Computed values

## CaZnGe (space group No. 194)
DFT (r2SCAN) results
reflectance (λ = 450 nm): 43 %
reflectance (λ = 550 nm): 52 %
reflectance (λ = 633 nm): 48 %
reflectance (λ = 650 nm): 46 %

## Ta3W3B4 (space group No. 38)
DFT (r2SCAN) results
reflectance (λ = 450 nm): 51 %
reflectance (λ = 550 nm): 52 %
reflectance (λ = 633 nm): 55 %
reflectance (λ = 650 nm): 56 %

## La2Au3In (space group No. 69)
DFT (r2SCAN) results
reflectance (λ = 450 nm): 41 %
reflectance (λ = 550 nm): 56 %
reflectance (λ = 633 nm): 58 %
reflectance (λ = 650 nm): 59 %

## MgPdIn5 (space group No. 123)
DFT (r2SCAN) results
reflectance (λ = 450 nm): 80 %
reflectance (λ = 550 nm): 84 %
reflectance (λ = 633 nm): 84 %
reflectance (λ = 650 nm): 83 %

## SrAcGa3 (space group No. 63)
DFT (r2SCAN) results
reflectance (λ = 450 nm): 46 %
reflectance (λ = 550 nm): 47 %
reflectance (λ = 633 nm): 48 %
reflectance (λ = 650 nm): 47 %

## La2IrPd3Ga4 (space group P-4m2)
DFT (r2SCAN) results
reflectance (λ = 450 nm): 48 %
reflectance (λ = 550 nm): 58 %
reflectance (λ = 633 nm): 58 %
reflectance (λ = 650 nm): 59 %

## Sr2NiRuZn6 (space group No. 166)
DFT (r2SCAN) results
reflectance (λ = 450 nm): 45 %
reflectance (λ = 550 nm): 47 %
reflectance (λ = 633 nm): 47 %
reflectance (λ = 650 nm): 47 %

## Ti2Ni2In (space group No. 136)
DFT (r2SCAN) results
reflectance (λ = 450 nm): 54 %
reflectance (λ = 550 nm): 56 %
reflectance (λ = 633 nm): 62 %
reflectance (λ = 650 nm): 62 %

## TiV5Mo4 (space group P4/mmm)
DFT (r2SCAN) results
reflectance (λ = 450 nm): 54 %
reflectance (λ = 550 nm): 59 %
reflectance (λ = 633 nm): 58 %
reflectance (λ = 650 nm): 59 %

## Ta4MnNi (space group I422)
DFT (r2SCAN) results
reflectance (λ = 450 nm): 53 %
reflectance (λ = 550 nm): 57 %
reflectance (λ = 633 nm): 60 %
reflectance (λ = 650 nm): 60 %

## Ag2AuF8 (space group C2/m)
DFT (r2SCAN) results
reflectance (λ = 450 nm): 34 %
reflectance (λ = 550 nm): 62 %
reflectance (λ = 633 nm): 48 %
reflectance (λ = 650 nm): 48 %

## Au5Zn4Ga (space group No. 123)
DFT (r2SCAN) results
reflectance (λ = 450 nm): 75 %
reflectance (λ = 550 nm): 73 %
reflectance (λ = 633 nm): 74 %
reflectance (λ = 650 nm): 74 %

## Mg5Pd2 (space group No. 194)
DFT (r2SCAN) results
reflectance (λ = 450 nm): 70 %
reflectance (λ = 550 nm): 76 %
reflectance (λ = 633 nm): 76 %
reflectance (λ = 650 nm): 76 %

## Y5MgRh6 (space group Immm)
DFT (r2SCAN) results
reflectance (λ = 450 nm): 32 %
reflectance (λ = 550 nm): 47 %
reflectance (λ = 633 nm): 56 %
reflectance (λ = 650 nm): 57 %

## Ba2Pt3CuSb4 (space group No. 115)
DFT (r2SCAN) results
reflectance (λ = 450 nm): 40 %
reflectance (λ = 550 nm): 41 %
reflectance (λ = 633 nm): 42 %
reflectance (λ = 650 nm): 44 %

## Zr3Cu2Zn (space group No. 65)
DFT (r2SCAN) results
reflectance (λ = 450 nm): 45 %
reflectance (λ = 550 nm): 52 %
reflectance (λ = 633 nm): 53 %
reflectance (λ = 650 nm): 53 %

## Ti4CuZnC2 (space group No. 187)
DFT (r2SCAN) results
reflectance (λ = 450 nm): 44 %
reflectance (λ = 550 nm): 40 %
reflectance (λ = 633 nm): 39 %
reflectance (λ = 650 nm): 41 %

## La4RuRh2 (space group No. 12)
DFT (r2SCAN) results
reflectance (λ = 450 nm): 55 %
reflectance (λ = 550 nm): 52 %
reflectance (λ = 633 nm): 53 %
reflectance (λ = 650 nm): 53 %

## Sr2AuZn (space group No. 38)
DFT (r2SCAN) results
reflectance (λ = 450 nm): 49 %
reflectance (λ = 550 nm): 58 %
reflectance (λ = 633 nm): 70 %
reflectance (λ = 650 nm): 71 %

## Mg2CuAu4In (space group No. 166)
DFT (r2SCAN) results
reflectance (λ = 450 nm): 76 %
reflectance (λ = 550 nm): 79 %
reflectance (λ = 633 nm): 73 %
reflectance (λ = 650 nm): 73 %

## La5YMg2 (space group No. 139)
DFT (r2SCAN) results
reflectance (λ = 450 nm): 66 %
reflectance (λ = 550 nm): 66 %
reflectance (λ = 633 nm): 67 %
reflectance (λ = 650 nm): 67 %

## Ti5Si (space group No. 155)
DFT (r2SCAN) results
reflectance (λ = 450 nm): 61 %
reflectance (λ = 550 nm): 56 %
reflectance (λ = 633 nm): 58 %
reflectance (λ = 650 nm): 58 %

## AgGeTeS (space group No. 8)
r²SCAN+rVV10 results
reflectance (λ = 450 nm): 34 %
reflectance (λ = 550 nm): 31 %
reflectance (λ = 633 nm): 35 %
reflectance (λ = 650 nm): 37 %

## Ti2ZnC (space group No. 166)
DFT (r2SCAN) results
reflectance (λ = 450 nm): 48 %
reflectance (λ = 550 nm): 43 %
reflectance (λ = 633 nm): 47 %
reflectance (λ = 650 nm): 47 %